We ran DFT (PBEsol) on fcc Cu Σ5(210)[001] STGB (Si on a host site at the boundary) (coverage of 1 Si per 0.14 nm² of grain boundary, strained in tension perpendicular to the boundary at 0 K without Poisson contraction, 30-site bicrystal supercell with a smallest lateral dimension of 3.6 Å and boundaries separated by 12 Å) (remark: not checked against measurements; usually a few % past an instability) and found that its theoretical strength σth (maximum normal stress in tension) is 19.1 GPa.

We ran r2SCAN meta-GGA on CuBe (Pm-3m) (tensile axis ∥ [111], all other σij = 0) (remark: this method missed its lab check; in r2SCAN an instability sets in before the peak) and found that its ideal tensile strength (first maximum of the true stress) is 28.3 GPa and its ideal strength to Young's modulus ratio is 0.088.

We ran r2SCAN meta-GGA on Ti2AlN (P6_3/mmc) (MAX phase, tensile loading along [0001] under uniaxial-stress conditions) (remark: this method missed its lab check) and found that its ideal tensile strength (first maximum of the true stress) is 30.9 GPa and its ideal strength to Young's modulus ratio is 0.114.

When ZrAl3 (I4/mmm) (D0₂₃ type, tensile loading in the [110] direction under uniaxial stress) is calculated with r2SCAN meta-GGA (remark: this method missed its lab check), the ideal tensile strength (first maximum of the true stress) is 18.5 GPa and the ideal strength to Young's modulus ratio is 0.075.

We ran r2SCAN meta-GGA on ZrN (Fm-3m) (uniaxial tension along [100] superimposed on a constant hydrostatic pressure of 4 GPa, other stress components relaxed, stress and strain relative to the hydrostatic state) (remark: not checked against measurements; in r2SCAN an instability sets in before the peak) and found that its ideal tensile strength (first maximum of the true stress) is 33.1 GPa and its critical engineering strain εc at peak tensile stress is 12.5 %.

When KTaO3 (Pm-3m) (cubic perovskite phase, loaded in tension along [110] under uniaxial-stress conditions) is calculated with HSE06 on r²SCAN geometries (remark: the same calculation in r2SCAN missed its lab check; in r2SCAN an instability sets in before the peak), the ideal strength in tension, estimated at the strain where the r2SCAN stress peaks is 66.5 GPa.

We ran DFT (PBEsol) on TiO2 (P4_2/mnm) (rutile-type structure, uniaxial tension along [110], other stresses relaxed) (remark: the same calculation in r2SCAN missed its lab check; in r2SCAN an instability sets in before the peak) and found that its ideal tensile strength (first maximum of the true stress) is 28.9 GPa.

When CdS (F-43m) (tensile axis ∥ [111], all other σij = 0) is calculated with RPBE (remark: the same calculation in r2SCAN missed its lab check), the ideal tensile strength (first maximum of the true stress) is 6.66 GPa.